Simulation summary

| Formula | Symmetry | Method | N(E) within ~0.2 eV of EF [states/eV per atom] |
|---|---|---|---|
| Hf3SSe3Te2 | Cm | PBE+D3(BJ) | 0.170 |